DFT results

* hexagonal tantalum disilicide (#180), self-supporting film (orientation (0001), thickness 1.75 nm), 8 atomic layers: PBEsol on rescaled r²SCAN geometries (remark: this method missed its lab check on elements' work functions) electron work function 4.28 eV
* amorphous GaZnO_x (Ga/Zn = 1/1), O atom (of a hydroxyl; neighbours Zn at 1.99 Å (which has 4 O), Zn at 2.01 Å (4 O), Zn at 2.18 Å (3 O); H at 0.992 Å; 0.99 Å from the defect) at interstitial H (charge -1; as a hydroxyl; nearest metals Zn at 2.3 Å, Zn at 2.5 Å, Zn at 2.6 Å, Zn at 2.6 Å and Ga at 2.8 Å): HSE06 on r²SCAN geometries (remark: such values missed their lab check; a learned potential made the glass; metals trap two of the electrons; the sign means little, as η is near 1) ¹⁷O quadrupolar coupling constant C_Q 4.42 MHz, EFG asymmetry parameter η 0.93
* alpha-quartz silica (#154), C dopant on an O site neighboring a Sn dopant on a Si site (C<sub>O</sub>–Sn<sub>Si</sub>), in its lowest form at each charge: DD-r²SCAN (remark: the spin is unsure; not checked against measurements) relaxation volume of the defect with charge 0 23.3 Å³, dE_f/dε for biaxial strain in the (001) plane, tension positive, q = 0 -88 meV/%, dE_f/dε for uniaxial stress ∥ [100] (ε > 0 in tension, q = 0, min. over orientations) -85 meV/%, maximum ∂E<sub>form</sub>/∂ε over orientations, uniaxial tension along [100] with lateral relaxation, charge state 0 -1 meV/%
* non-crystalline In–Ga–Zn oxide with [In]:[Ga]:[Zn] = 2:1:3, O atom (bonded to 1 In, 1 Ga and 1 Zn; 3.79 Å from the defect) (the higher in coupling of 2 such) at interstitial H (charge +1; as a hydroxyl; nearest metals Zn at 2.5 Å, Zn at 2.5 Å, Zn at 2.6 Å, In at 2.7 Å and In at 3.2 Å): LAK on r²SCAN geometries (remark: such values missed their lab check; a learned potential made the glass; includes a lasting rearrangement of the glass) ¹⁷O quadrupolar coupling constant C_Q 4.60 MHz
* polar orthorhombic (Pca21) Hf0.75Zr0.25O2 with Si on 6.25% of the cation sites, stress-free, one quasi-random Hf23Zr7Si2O64 cell, uniform polarization reversal with the polar and spacer layers swapping roles: r²SCAN (remark: not checked against measurements) polarization switching barrier 22.3 meV per formula unit, ΔE(reversed − initial), same dopant site occupancy -5.8 meV per formula unit, spontaneous polarization P<sub>s</sub> (half the switched charge along c) 37.8 μC/cm²
* SiCl adsorbate on RuSi(110) in the CsCl structure, terminated by both Ru and Si, carrying 6.2 preadsorbed P per nm², 0.97 nm² cell: rev-vdW-DF2 (remark: this method missed its lab check on clean surfaces) formation energy relative to SiH<sub>4</sub>(g), HCl(g) and H<sub>2</sub>(g) -1.15 eV, ΔE<sub>ads</sub> relative to the clean surface (positive = weaker adsorption) 0.41 eV
* splitting of chemisorbed Al(C<sub>2</sub>H<sub>5</sub>)<sub>2</sub>F into adsorbed Al(C<sub>2</sub>H<sub>5</sub>)<sub>2</sub> and a fluorine adatom on Al-terminated Ni<sub>2</sub>Al<sub>3</sub>(10-11): RPBE//rev-vdW-DF2 (remark: this method puts whole depositions too far uphill) Δ<sub>r</sub>E for separately adsorbed species 0.11 eV
* monoclinic HfO<sub>2</sub>, space group P21/c, anion-doped with carbon (3.12% of anion sites) and containing 3.12% compensating oxygen vacancies, stress-free, Hf32C2O60 cell: r²SCAN (remark: not checked against measurements) ε<sub>∞</sub> (mean) 4.73
* amorphous In-Ga oxide (In:Ga = 3:1), H atom (of a hydroxyl; nearest O at 0.978 and 2.44 Å; its O has Ga at 1.94 Å (which has 4 O), In at 2.29 Å (5 O), In at 2.35 Å (6 O)) at interstitial H (charge +1; as a hydroxyl; nearest metals Ga at 2.4 Å, In at 2.6 Å, In at 2.7 Å, In at 3.4 Å and In at 3.6 Å): r²SCAN (remark: such values missed their lab check, which had only other elements; a learned potential made the glass) NQCC C_Q for ²H 0.266 MHz, EFG asymmetry parameter η 0.04
* one Cr atom on free-standing pristine monolayer 1H-WSe2, at 4% biaxial tension: RPBE on r²SCAN+rVV10 geometries (remark: the same calculation in r2SCAN+rVV10 missed its lab check; the top is a crossing of two electronic states) saddle-point energy for permeation relative to the free atom 0.23 eV
* the reaction Al(CH3CH(CH2)CH3)I* → Al(CH3CH(CH2)CH3)* + I* on Al/Cu-terminated η2-CuAl(001) (axes b < c < a): optB88-vdW//rev-vdW-DF2 (remark: the same calculation in rev-vdW-DF2 missed its lab check) energy barrier for the surface reaction from the adsorbed initial state 0.20 eV
* CuAu-type In<sub>0.5</sub>Ga<sub>0.5</sub>As, Au dopant on a Ga site (Au<sub>Ga</sub>), an ordered alloy, in its lowest form at each charge: r²SCAN (remark: the spin is unsure; not checked against measurements) relaxation volume of the defect with charge 0 2.9 Å³, dE_f/dε for biaxial strain in the (001) plane, tension positive, q = 0 -126 meV/%, strain coefficient of the formation energy under uniaxial tensile stress along [100] of the tetragonal cell, charge 0 -62 meV/%
* H2O adsorbed on Si-terminated IrSi(011) (axes b < a < c) precovered with 5.1 OH per nm², 1.57 nm² cell: rev-vdW-DF2 (remark: this method missed its lab check on clean surfaces) surface binding energy of the adsorbate, E<sub>b</sub> (negative if bound) -0.71 eV
* gaseous Rh(C2H5)Cl3I: PBE0-D3(BJ)//ωB97X-D3(BJ) (remark: a species has a lower, rearranged form) S–T gap (E<sub>singlet</sub> − E<sub>triplet</sub>) 25.0 kJ/mol
* ferroelectric Pca2_1 HfO<sub>2</sub>(001) film sandwiched between O-terminated RuO<sub>2</sub>(100) electrodes under short-circuit conditions, 8 cation planes thick, rutile RuO2 strained to fit the film, abrupt single-domain model, polarization counted from cubic fluorite, polarized from bottom to top, with one O moved from the film's outermost layer into the electrode at the bottom interface, one per 79 Å², neutral cell: r²SCAN+rVV10 (remark: not checked against measurements; an electrode reconstructed) relaxed d<sub>min</sub>(vac–Ru) 2.13 Å, relaxed d<sub>min</sub>(vac–O) 2.03 Å, relaxed d<sub>min</sub>(vac–Hf) 2.18 Å, shortest O–Ru separation of the relocated O after relaxation 1.89 Å, distance from the moved O to the nearest O (after relaxation) 2.12 Å
* non-crystalline In–Ga–Zn oxide with [In]:[Ga]:[Zn] = 1:2:1, O atom (bonded to 2 In and 2 Zn; 3.31 Å from the defect) at an O vacancy holding one H (charge +1; as H on metal; the missing O was bonded to 1 In and 2 Ga; nearest metals Ga at 1.6 Å, Ga at 2.8 Å, In at 2.8 Å, In at 2.9 Å and Zn at 3.2 Å): LAK on r²SCAN geometries (remark: such values missed their lab check; a learned potential made the glass) ¹⁷O quadrupolar coupling constant C_Q -1.90 MHz
* cubic IrAl (#221), self-supporting film (orientation (110), thickness 5.08 nm), 24 atomic layers, 300 K, current along [001], by projection on atomic spheres: r²SCAN relative contribution of atomic layer 7 from the top (aluminum and iridium) to the ballistic conductance 3.4 %, relative contribution of atomic layer 8 from the top (aluminum and iridium) to the ballistic conductance 3.5 %, relative contribution of atomic layer 9 from the top (aluminum and iridium) to the ballistic conductance 3.3 %, relative contribution of atomic layer 10 from the top (aluminum and iridium) to the ballistic conductance 3.3 %, relative contribution of atomic layer 11 from the top (aluminum and iridium) to the ballistic conductance 3.3 %, relative contribution of atomic layer 12 from the top (aluminum and iridium) to the ballistic conductance 3.3 %
* reaction NiCp(NO)* → Ni(NO)* + (Cp)* on Si-terminated NiSi2(111) precovered with 15.6 Si per nm², 1.15 nm² cell: RPBE//rev-vdW-DF2 (remark: the surface itself rearranges; the clean surface was searched harder than the layer; only an estimate, as no saddle converged) E<sub>TS</sub>(covered) − E<sub>TS</sub>(clean), both relative to the gas phase 1.12 eV
* amorphous GeSe2, reaction Ge-Se + HF → Ge-F + H-Se of one molecule with one Ge-Se bond, at one 2.41 Å bond picked as typical, with the attacked Ge bonded to 4 Se, and the leaving Se to 2 Ge at an angle of 103° to the bond, at the transition state: r²SCAN+rVV10 (remark: a learned potential made the glass; a higher saddle may lie on the way) net atomic charge on the attacked Ge (Bader) 1.27 e, Bader charge on the leaving Se atom -0.14 e, AIM charge on the fluorine atom from the reactant molecule -0.76 e, QTAIM charge of the transferred H atom -0.03 e
* isolated slab with 6 metal-atom layers built from bulk P21/c Hf<sub>0.5</sub>Zr<sub>0.5</sub>O<sub>2</sub> in the (001) orientation, Hf and Zr in alternate planes, 2×1 cell, bare, doped with 1 Ca for Hf and 1 O vacancy per 53 Å² cell, dopants in the outermost cation layer at the face with the lower vacuum level before doping: PBEsol on r²SCAN+rVV10 geometries (remark: not checked against measurements) solution energy per calcium atom from rock-salt CaO, releasing monoclinic HfO<sub>2</sub> -0.959 eV per Ca, change in vacuum level difference upon doping (initially higher-E<sub>vac</sub> face minus initially lower-E<sub>vac</sub> face) 0.93 eV
* chlorine-terminated m-HfO<sub>2</sub>(-111) with a Cl surface density of 9.2 nm⁻², ligand transfer Cl* + HBr → Br* + HCl, which hands Br to a top Hf atom (originally bonded to 4 O and 3 Cl), 1.31 nm² cell: r²SCAN+rVV10 (remark: a far lower form of the product probably exists; includes the strain of a crowded layer) ΔE<sub>ZPE</sub> for the reaction, from isolated reactants to isolated products 0.01 eV
* 3C-silicon carbide (#216), Fe dopant on a Si site (Fe<sub>Si</sub>), 3C polytype, charge +1, spin 1/2, about D2d symmetry, nucleus: Si with 4 C at 1.88 to 1.89 Å, 4.36 Å from the atom with the most spin, mean of 2 alike: DD-PBE0 on HSE06 geometries (remark: the ground state is unsure; may be spin-contaminated) Voronoi atomic spin population ρ 0.000 electrons
* zinc-blende Ge<sub>0.5</sub>Si<sub>0.5</sub>, Pd dopant on a Ge site (Pd<sub>Ge</sub>): DD-RSH-CAM maximum stable charge state 1 e
* a Ga vacancy near the interface of SiO2 on the polar faces of Al0.25Ga0.75N, 1.2 Å into the Al0.25Ga0.75N from interface 2, the N face, (000-1), of Al0.25Ga0.75N against SiO2, at a site bonded to 4 N: r²SCAN (remark: one site in one model; the defect moves or rebonds away from this site; not converged with the cell's size; an unsure charge correction; the same calculation in HSE06 missed its lab check) energy of the -2/-3 transition level relative to the valence-band edge of Al<sub>0.25</sub>Ga<sub>0.75</sub>N 1.83 eV